DFT results

Crystal & Case & Theory & Remark & Work function change upon coating [eV] \\
\hline
bare Ta(110) surface & ordered monolayer of the amine C10H6F17N (R-NH2 → RNH2*, R = 1H,1H,2H,2H-perfluorodecyl), packing density 3.26 molecules/nm², 1 per supercell & rev-vdW-DF2 & this kind of calculation missed its lab check; such changes were mostly too negative & -1.25 \\
bare Ag(111) surface & ordered monolayer of the phosphonic acid C7H9O3P (R-PO(OH)2 → RPO3H* + ½ H2, R = benzyl), packing density 3.97 molecules/nm², 2 per supercell & rev-vdW-DF2 & this kind of calculation missed its lab check; such changes were mostly too negative & -0.48 \\